First-principles data

Crystal & System & Functional & Remark & Infrared band strength per cell for out-of-plane polarisation [km/mol] \\
\hline
(101)-oriented alpha-cristobalite SiO2 with 4.9 Q3 Si-OH surface sites per nm² & band of the torsion of OH bonded to Hf (one mode per cell) at the reacting site before the step Hf-O-H* + Zr(NMe2)4 → Hf-O-Zr(NMe2)3* + HNMe2 (earlier: HfCl4 binds at O-H and loses Cl as HCl, then H2O replaces the grafted group's Cl with OH, releasing HCl (three times)), 1.6 nm² cell & rev-vdW-DF2 & not checked against measurements; less sure, as it couples to atoms that were held & 18 \\